Simulation summary

1. monoclinic NdPd3Si2 (C2/m, No. 12): DFT-r2SCAN volume 17.2 Å3/atom
2. cubic CoCu3Al4 (Im-3m, No. 229): DFT-r2SCAN net magnetization 0.00 μB per atom
3. hexagonal calcium zinc oxysulfide (P63mc, No. 186), bismuth-for-sulfur substitution: r2SCAN, against HSE06's band edges donor transition level below the conduction band minimum 2.67 eV, acceptor ionization energy 1.84 eV, deepest defect level measured from the nearest band edge 1.84 eV, defect PL peak position 1.57 eV, defect capture barrier E_b (classical) 0.98 eV
4. TiIr (Cmmm), (110) surface: DFT-r2SCAN work function Φ 4.37 eV
5. AgS2 (P21/c): r2SCAN+rVV10 ΔE_f 0.05 eV/atom
6. hexagonal ScNi5 (11-21) surface (P6/mmm, No. 191): DFT-r2SCAN work function Φ 4.44 eV
7. tetragonal LaYBi (P4/nmm, No. 129): DFT-r2SCAN elastic shear modulus 28 GPa, E 71 GPa
8. Zr30AlSn18Si5 (R-3m): DFT-r2SCAN crystal density 7.27 g/cc, energy relative to the most stable decomposition products 0 meV per atom, cohesive energy per atom 5.50 eV/atom, DOS at E_F 0.50 per eV per atom
9. monoclinic La8Zn7C8Bi (Cm, No. 8): DFT-r2SCAN bulk modulus B_0 66 GPa
10. rhombohedral HgInAsSe (R3m, No. 160): DFT-HSE06 calculated E_g^dir 0.17 eV, calculated band gap in the presence of spin-orbit coupling 0.05 eV
11. La2NiPtO6 (P21/c): DFT-r2SCAN bulk modulus B_0 169 GPa
12. monoclinic La2CuTe4 (P21, No. 4): DFT-r2SCAN ΔE_f -1.37 eV/atom
13. monoclinic Zr8CO3 (2 0 -3) surface (C2/m, No. 12): DFT-PBEsol work function Φ 3.67 eV
14. monoclinic HfSe2S (P21/m, No. 11): an optimally tuned hybrid with spin-orbit coupling calculated energy gap 1.43 eV
15. ScCu4Al (Cmmm), (001) surface: DFT-r2SCAN surface energy γ 1.69 J m⁻²
16. rhombohedral GdScO2 (R-3m, No. 166), boron in an interstitial position: DFT-r2SCAN ΔV on adding one B atom 3.7 Å³, change in total magnetic moment of the cell on adding one B atom 2.37 Bohr magnetons
17. orthorhombic Gd3GaO6 (Cmc21, No. 36), ion: Cu, by: interstitial, directions: 1: a search for hops corrected in HSE06 (with a learned potential, which alone relaxed some or all structures) HSE06 diffusion barrier for interstitial copper along the most favourable path 0.572 eV
18. Ir3Si5 (P21/c), interstitial Al: the study of a defect (r2SCAN, against HSE06's band edges) defect formation energy (DFE) with E_F at the center of the band gap, under defect-favoring growth conditions 1.38 eV, interstitial E_f at E_F = E_g/2 (elemental chemical potential) 0.94 eV
19. cubic Sc4As3 (3 2 1) surface (I-43d, No. 220): DFT-r2SCAN surface energy γ 1.19 J m⁻²
20. monoclinic Na3GeTe3 (P21/c, No. 14): r2SCAN+rVV10 calculated E_g^dir 1.62 eV
21. orthorhombic CuCrHfSe4 (Imma, No. 74): DFT-HSE06 calculated energy gap 0.73 eV
22. tetragonal dizirconium silicide (I4/mcm, No. 140): DFT-r2SCAN degree of elongation of the equilibrium particle shape 1, degree of flatness of the equilibrium particle shape 1.06, average surface energy of the equilibrium crystal shape 2.10 J m⁻², formation energy of a 5 nm nanoparticle -0.509 eV/atom, equilibrium crystal shape (ECS) sphericity Ψ 0.96
23. orthorhombic Pt3Si (Pnma, No. 62): DFT-r2SCAN bulk modulus B_0 221 GPa
24. monoclinic La2(CN2)3 (C2/m, No. 12), nonmagnetic calculation: r2SCAN+rVV10 calculated E_g^dir 3.02 eV